First-principles data

Zr2SiGeO8 (space group I-4, no. 82) by MS2 (remark: doubtful: it includes the strain energy of another functional's geometry) => excess enthalpy over a mechanical mixture of I41/a ZrGeO4 and I41/a ZrSiO4 5.064 meV/atom